Computed values

Q: What does r²SCAN give for an O atom (bonded to 2 In and 2 Zn; 3.19 Å from the defect) at an O vacancy with one H 3.5 Å away (charge -1; as H on metal; the missing O was bonded to 1 In and 3 Zn; the metals nearest to the vacant site are Zn at 1.5 Å, Zn at 2.0 Å, Zn at 2.1 Å, In at 2.1 Å and In at 3.5 Å) in amorphous In-Zn oxide (In:Zn = 1:3) (remark: not checked against measurements; a learned potential made the glass; it may ionize in a larger cell; metals trap two of the electrons, and in HSE06 such forms are almost never as stable as charge +1; without the cell's charged background, about 0.2 eV higher per unit of positive charge; with the core hole its sign may differ)?
A: The initial-state O 1s core-level shift (CLS) from the mean O binding energy in the defect-free film is -0.28 eV and the initial-state O 1s core-level binding energy shift relative to the same atom in the defect-free structure is 0.01 eV.

Task: estimate the r²SCAN result for an O atom (bonded to 1 Ga and 3 Zn; 3.16 Å from the defect) at interstitial H (charge -1; as a hydroxyl; nearest metals Zn at 2.2 Å, Zn at 2.4 Å, Ga at 2.4 Å, Zn at 2.7 Å and Zn at 2.8 Å) in non-crystalline In–Ga–Zn oxide with [In]:[Ga]:[Zn] = 1:3:6 (remark: not checked against measurements; a learned potential made the glass; metals trap two of the electrons, and in HSE06 such forms are almost never as stable as charge +1; includes a lasting rearrangement of the glass; without the cell's charged background, about 0.2 eV higher per unit of positive charge; with the core hole its sign may differ).
Answer: initial-state O 1s core-level shift (CLS) from the mean O binding energy in the defect-free film 0.23 eV and initial-state O 1s core-level binding energy shift relative to the same atom in the defect-free structure 0.13 eV

Task: estimate the r²SCAN result for an O atom (bonded to 4 Zn; 2.81 Å from the defect) at an O vacancy (charge +2; the missing O was bonded to 5 Zn; nearest metals Zn at 2.3 Å, Zn at 2.3 Å, Zn at 2.4 Å, Zn at 2.6 Å and Zn at 2.7 Å) in amorphous ternary oxide containing gallium and zinc in a mole ratio of 1 to 5 (remark: not checked against measurements; a learned potential made the glass; includes a lasting rearrangement of the glass; without the cell's charged background, about 0.2 eV higher per unit of positive charge; with the core hole its sign may differ).
Answer: initial-state O 1s core-level shift (CLS) from the mean O binding energy in the defect-free film 0.12 eV and initial-state O 1s core-level binding energy shift relative to the same atom in the defect-free structure 0.22 eV

Task: estimate the r²SCAN result for an O atom (bonded to 2 In and 2 Ga; 2.96 Å from the defect) at interstitial H (charge -1; as a hydroxyl; nearest metals Ga at 2.4 Å, Ga at 2.5 Å, In at 3.1 Å, Ga at 3.3 Å and Ga at 3.3 Å) in non-crystalline In–Ga–Zn oxide with [In]:[Ga]:[Zn] = 1:2:1 (remark: not checked against measurements; a learned potential made the glass; metals trap two of the electrons, and in HSE06 such forms are almost never as stable as charge +1; includes a lasting rearrangement of the glass; without the cell's charged background, about 0.2 eV higher per unit of positive charge; with the core hole its sign may differ).
Answer: initial-state O 1s core-level shift (CLS) from the mean O binding energy in the defect-free film 0.61 eV and initial-state O 1s core-level binding energy shift relative to the same atom in the defect-free structure -0.19 eV

Q: What does r²SCAN give for an O atom (bonded to 2 Ga and 1 Zn; 3.62 Å from the defect) at an O vacancy with one H 3.5 Å away (charge -1; as H on metal; the missing O was bonded to 1 In and 3 Zn; the metals nearest to the vacant site are In at 1.6 Å, In at 1.8 Å, Zn at 2.0 Å, Zn at 3.6 Å and In at 3.9 Å) in non-crystalline InGaZnO4 formed by cooling at 270 kelvin per picosecond (remark: not checked against measurements; a learned potential made the glass; metals trap two of the electrons, and in HSE06 such forms are almost never as stable as charge +1; includes a lasting rearrangement of the glass; without the cell's charged background, about 0.2 eV higher per unit of positive charge; with the core hole its sign may differ)?
A: The initial-state O 1s core-level shift (CLS) from the mean O binding energy in the defect-free film is 0.33 eV and the initial-state O 1s core-level binding energy shift relative to the same atom in the defect-free structure is 0.26 eV.

Q: What does r²SCAN give for an O atom (bonded to 2 In and 2 Zn; 2.33 Å from the defect) at an O vacancy (charge +2; the missing O was bonded to 2 In and 2 Zn; nearest metals In at 2.0 Å, In at 2.2 Å, Zn at 2.6 Å, Zn at 2.9 Å and Zn at 3.1 Å) in non-crystalline In–Ga–Zn oxide with [In]:[Ga]:[Zn] = 3:1:1 (remark: not checked against measurements; a learned potential made the glass; includes a lasting rearrangement of the glass; without the cell's charged background, about 0.2 eV higher per unit of positive charge; with the core hole its sign may differ)?
A: The initial-state O 1s core-level shift (CLS) from the mean O binding energy in the defect-free film is 0.43 eV and the initial-state O 1s core-level binding energy shift relative to the same atom in the defect-free structure is 0.25 eV.

Q: What does r²SCAN give for an O atom (neighbours Ga at 1.82 Å (which has 4 O), Ga at 1.89 Å (5 O), Zn at 2.02 Å (4 O); 2.53 Å from the defect) at an O vacancy holding one H (charge +1; as H on metal; the missing O was bonded to 2 Ga and 1 Zn; nearest metals Ga at 1.8 Å, Ga at 2.2 Å, Zn at 2.4 Å, Ga at 2.9 Å and Ga at 3.1 Å) in amorphous ternary oxide containing gallium and zinc in a mole ratio of 5 to 1 (remark: not checked against measurements; a learned potential made the glass; without the cell's charged background, about 0.2 eV higher per unit of positive charge; with the core hole its sign may differ)?
A: The initial-state O 1s core-level shift (CLS) from the mean O binding energy in the defect-free film is -0.02 eV and the initial-state O 1s core-level binding energy shift relative to the same atom in the defect-free structure is 0.21 eV.

Task: estimate the r²SCAN result for an O atom (bonded to 3 In and 1 Ga; 3.47 Å from the defect) at an O vacancy (charge 0; the missing O was bonded to 1 In and 2 Ga; nearest metals Ga at 1.2 Å, In at 2.2 Å, Ga at 2.6 Å, Ga at 2.8 Å and Ga at 3.5 Å) in amorphous ternary oxide containing indium and gallium in a mole ratio of 1 to 2 (remark: not checked against measurements; a learned potential made the glass; with the core hole its sign may differ).
Answer: initial-state O 1s core-level shift (CLS) from the mean O binding energy in the defect-free film -0.35 eV and initial-state O 1s core-level binding energy shift relative to the same atom in the defect-free structure -0.13 eV

Task: estimate the r²SCAN result for an O atom (bonded to 3 Ga; 2.60 Å from the defect) at an O vacancy holding one H (charge -1; as H on metal; the missing O was bonded to 3 Ga; nearest metals Ga at 1.4 Å, Ga at 1.9 Å, Ga at 2.0 Å, Ga at 3.2 Å and Ga at 3.5 Å) in amorphous ternary oxide containing indium and gallium in a mole ratio of 1 to 5 (remark: not checked against measurements; a learned potential made the glass; metals trap two of the electrons, and in HSE06 such forms are almost never as stable as charge +1; without the cell's charged background, about 0.2 eV higher per unit of positive charge; with the core hole its sign may differ).
Answer: initial-state O 1s core-level shift (CLS) from the mean O binding energy in the defect-free film 0.05 eV and initial-state O 1s core-level binding energy shift relative to the same atom in the defect-free structure -0.17 eV

Q: What does r²SCAN give for an O atom (bonded to 1 In and 2 Ga; 3.73 Å from the defect) at an O vacancy (charge 0; the missing O was bonded to 1 In and 2 Ga; nearest metals In at 1.5 Å, Ga at 1.8 Å, Ga at 2.5 Å, Ga at 3.0 Å and Ga at 3.6 Å) in amorphous ternary oxide containing indium and gallium in a mole ratio of 1 to 1 (remark: not checked against measurements; a learned potential made the glass; with the core hole its sign may differ)?
A: The initial-state O 1s core-level shift (CLS) from the mean O binding energy in the defect-free film is 0.28 eV and the initial-state O 1s core-level binding energy shift relative to the same atom in the defect-free structure is 0.04 eV.

Task: estimate the r²SCAN result for an O atom (bonded to 3 In and 1 Ga; 2.98 Å from the defect) at interstitial H (charge +1; as a hydroxyl; nearest metals In at 2.6 Å, Ga at 2.7 Å, In at 2.7 Å, In at 3.3 Å and In at 3.4 Å) in non-crystalline In–Ga–Zn oxide with [In]:[Ga]:[Zn] = 10:1:1 (remark: not checked against measurements; a learned potential made the glass; includes a lasting rearrangement of the glass; without the cell's charged background, about 0.2 eV higher per unit of positive charge; with the core hole its sign may differ).
Answer: initial-state O 1s core-level shift (CLS) from the mean O binding energy in the defect-free film 0.39 eV and initial-state O 1s core-level binding energy shift relative to the same atom in the defect-free structure 0.11 eV

Task: estimate the r²SCAN result for an O atom (bonded to 2 Ga and 1 Zn; 1.93 Å from the defect) at interstitial H (charge -1; as a hydroxyl; nearest metals Zn at 2.6 Å, In at 2.7 Å, Ga at 2.8 Å, In at 2.9 Å and In at 2.9 Å) in amorphous In-Ga-Zn oxide (In:Ga:Zn = 5:1:6) (remark: not checked against measurements; a learned potential made the glass; it may ionize in a larger cell; metals trap two of the electrons, and in HSE06 such forms are almost never as stable as charge +1; without the cell's charged background, about 0.2 eV higher per unit of positive charge; with the core hole its sign may differ).
Answer: initial-state O 1s core-level shift (CLS) from the mean O binding energy in the defect-free film 0.64 eV and initial-state O 1s core-level binding energy shift relative to the same atom in the defect-free structure 0.24 eV